Computed values

the gas-phase dissociation MgCp(SMe)⁺ → MgCp + SMe⁺ (rearranged) | ωB97M-V//ωB97X-D3(BJ) (remark: not checked against measurements) | ΔE<sub>diss</sub>(0 K) 3.12 eV
the gas-phase dissociation VH(OEt)3⁺ (rearranged) → VH(OEt)2⁺ + OEt | ωB97M-V//ωB97X-D3(BJ) (remark: not checked against measurements; a structure keeps a stray imaginary mode) | ΔE<sub>diss</sub>(0 K) 4.53 eV
gas-phase dissociation HfCl(NMe2)⁺ → HfCl + NMe2⁺ (rearranged) | ωB97M-V//ωB97X-D3(BJ) (remark: not checked against measurements) | ΔE<sub>diss</sub>(0 K) 3.15 eV
gas-phase dissociation PtCp2⁺ → PtCp⁺ + Cp | ωB97M-V//ωB97X-D3(BJ) (remark: not checked against measurements; a ground state's spin is unsure) | ΔE<sub>diss</sub>(0 K) 4.53 eV
gas-phase dissociation YH(NMe2)2⁻ → YH(NMe2) + NMe2⁻ | ωB97M-V//ωB97X-D3(BJ) (remark: not checked against measurements) | ΔE<sub>diss</sub>(0 K) 3.60 eV
reaction SeH(NiPr<sub>2</sub>)⁺(g) → Se(NiPr<sub>2</sub>)(g) + H⁺(g) | ωB97M-V//ωB97X-D3(BJ) (remark: not checked against measurements; the ion is at best metastable) | ΔE<sub>diss</sub>(0 K) 8.80 eV
gas-phase dissociation AsMe2(OtBu)⁻ → AsMe2 + OtBu⁻ | ωB97M-V//ωB97X-D3(BJ) (remark: not checked against measurements; the ion is at best metastable) | ΔE<sub>diss</sub>(0 K) 0.71 eV
gas-phase dissociation Co(vtms)(CO)(NO)⁺ (rearranged) → Co(vtms)(CO)⁺ + NO, vtms: vinyltrimethylsilane | ωB97M-V//ωB97X-D3(BJ) (remark: not checked against measurements; spin-contaminated) | ΔE<sub>diss</sub>(0 K) 0.82 eV
the gas-phase dissociation TiCl4(PH3)⁻ (in loosely held pieces) → TiCl3(PH3) + Cl⁻ | ωB97M-V//ωB97X-D3(BJ) (remark: not checked against measurements; unsure, as CCSD(T) disagrees) | ΔE<sub>diss</sub>(0 K) 2.58 eV
gas-phase dissociation SbH2(NHtBu)⁻ → SbH2⁻ + NHtBu | ωB97M-V//ωB97X-D3(BJ) (remark: not checked against measurements; the ion is at best metastable) | ΔE<sub>diss</sub>(0 K) 0.69 eV
gas-phase dissociation Mg(EtCp)F⁺ → Mg(EtCp) + F⁺ | ωB97M-V//ωB97X-D3(BJ) (remark: not checked against measurements) | ΔE<sub>diss</sub>(0 K) 15.24 eV
the gas-phase dissociation PH2(NiPr2)⁺ → PH(NiPr2) + H⁺ | ωB97M-V//ωB97X-D3(BJ) (remark: not checked against measurements; the ion is at best metastable) | ΔE<sub>diss</sub>(0 K) 9.08 eV